DFT results

| Compound | Space group | Case | Method | Remark | Result |
|---|---|---|---|---|---|
| a-InGaZnO₄ | - | Ga atom (with a share of the trapped electrons; neighbours O at 1.85, 1.86 and 1.93 Å; nearest metal Zn at 2.50 Å; 2.21 Å from the defect) at interstitial H (charge -1; as a hydroxyl; nearest metals Ga at 2.2 Å, Zn at 2.3 Å, Ga at 2.7 Å, Ga at 2.7 Å and In at 3.0 Å) | LAK ΔSCF on r²SCAN geometries | not checked against measurements; a learned potential made the glass; metals trap two of the electrons, and in HSE06 such forms are almost never as stable as charge +1; without the cell's charged background, about 0.2 eV higher per unit of positive charge | Ga 2p BE shift vs. mean Ga BE of the defect-free film -0.38 eV |
| clean molybdenum (110) surface | - | reaction MoOCl4 → MoOCl3* + Cl* at a full inhibitor layer of butanal (bound by butanal → C4H7O* + ½ H2; 5.9 per nm²), less one molecule per cell,, 10 Pa gas pressure, 1.54 nm² cell | transition-state theory on optB88-vdW//r²SCAN+rVV10 | not checked against measurements; a product has no bond to the surface, and might desorb; from a constrained structure, not a true saddle; the adsorbed precursor is ionized, so this holds only at about one per cell; the product can fall back, so it assumes a further step that takes 1 s; the rate leaves out the wait in a deeper state, so may be far too fast; the top may be a constrained point on the way into the layer; with estimated vibrations | log10 of the net rate per site in s⁻¹ at 250 °C, ignoring competing reactions -1.2; log10 of the net rate per site in s⁻¹ at 400 °C, ignoring competing reactions -1.5; log10 of the net rate per site in s⁻¹ at 550 °C, ignoring competing reactions -3.4 |
| the reaction Ni(Me-amd)2* → Ni(Me-amd)* + Me-amd* on Si-terminated NiSi2(111) | - | Me-amd: N,N'-dimethylacetamidinate | r²SCAN+rVV10//rev-vdW-DF2 | this method puts whole depositions too far uphill | reaction energy for separately adsorbed reactants and products -1.12 eV |
| Cu₃Al | Pmmn | point defect Cu_Al, cell chosen so that a < b | PBEsol + dilute-defect thermodynamics with r²SCAN vibrations | not checked against measurements | log10 ceq (per lattice site) at 400 °C, stoichiometric composition -3.2; base-10 logarithm of the equilibrium number of defects per lattice site at 400 °C in off-stoichiometric material with 0.2 at.% excess aluminum -3.7; base-10 logarithm of the equilibrium number of defects per lattice site at 400 °C in off-stoichiometric material with 0.2 at.% excess copper -2.7 |
| intermediate of the gas-phase ligand exchange TiCpCl3 + Al(CH3)3 → Ti(CH3)CpCl2 + Al(CH3)2Cl | - | singlet state, old and new bonds both present | ωB97M-V//ωB97X-D3(BJ) | not checked against measurements | enthalpy minus the summed enthalpies of the isolated reactants, all at 298 K -4.1 kJ/mol |
| solid Si6Cl12 (SMILES Cl[Si]1(Cl)[Si](Cl)(Cl)[Si](Cl)(Cl)[Si](Cl)(Cl)[Si](Cl)(Cl)[Si]1(Cl)Cl) | - | molecular crystal, SG C2/c, 2 f.u./primitive cell | r²SCAN+rVV10//rev-vdW-DF2 | the same calculation in rev-vdW-DF2 missed its lab check on differences between like compounds; melting and decomposition are ignored | base-10 logarithm of the vapor pressure in Pa at 25 °C -1.9; base-10 logarithm of the vapor pressure in Pa at 75 °C 0.7; base-10 logarithm of the vapor pressure in Pa at 125 °C 2.6; base-10 logarithm of the vapor pressure in Pa at 175 °C 4.0; sublimation temperature at 1 Torr vapor pressure 385 K |
| subsurface interstitial O under the Al/Co-terminated CoAl(110) surface | - | 1.5 O atoms/nm², most stable site 2.15 to 4.3 Å deep | r²SCAN+rVV10 on rescaled rev-vdW-DF2 geometries | the same calculation in rev-vdW-DF2 missed its lab check on pure metals; the slab may have a lower magnetic state | O absorption energy relative to H₂O(g) − H₂(g) (negative if exothermic) 2.22 eV; energy relative to adsorbed O 3.12 eV |
| non-crystalline In–Ga–Zn oxide with [In]:[Ga]:[Zn] = 2:1:1 | - | O atom (bonded to 3 In and 1 Zn; 3.62 Å from the defect) at interstitial H (charge -1; as H on metal; nearest metals Ga at 1.6 Å, Zn at 2.4 Å, In at 2.7 Å, In at 3.3 Å and In at 3.3 Å) | DFT (r2SCAN) | such values missed their lab check; a learned potential made the glass; usually not the lowest form at this charge | ¹⁷O quadrupolar coupling constant C_Q -3.01 MHz; asymmetry parameter of the nuclear quadrupole interaction 0.47 |
| interstitial O in amorphous In-Ga oxide (In:Ga = 1:2) | - | at a site where it rests at charge 0 as a peroxide ion, with O bonded to Ga at 1.95 Å, In at 2.25 Å, and O bonded to Ga at 1.97 Å, In at 2.30 Å | DFT (r2SCAN) | a learned potential made the glass; not checked against measurements, and a related check on crystals missed; one site in one model; includes a lasting rearrangement of the glass | E(0/-2) - E_VBM 0.62 eV |
| Sc₃SnB | Pm3̄m | r2SCAN-relaxed structure | r²SCAN + Boltzmann transport with a constant mean free path | this method missed its lab check; the mean Hall coefficient's sign depends on the scattering that is assumed; the bands' parts of the mean Hall coefficient nearly cancel, so unequal scattering could change even its sign | ordinary Hall coefficient R0 in the weak-field limit at 295 K (negative for electron-like carriers) 4.22 ×10⁻¹⁰ m³/C |
| gas-phase DI channel e⁻ + ZrH₄ → 2e⁻ + ZrH₃⁺ + H | - | - | CCSD(T)//ωB97X-D3(BJ) | not checked against measurements | minimum energy thermochemically required for the reaction at 0 K 10.50 eV |
| *NH₃ + *O → *NH₂ + *OH on the mixed Ni/Si-terminated NiSi(111) surface | - | - | rev-vdW-DF2 | this method missed its lab check | activation energy relative to the separately adsorbed reactants 0.62 eV |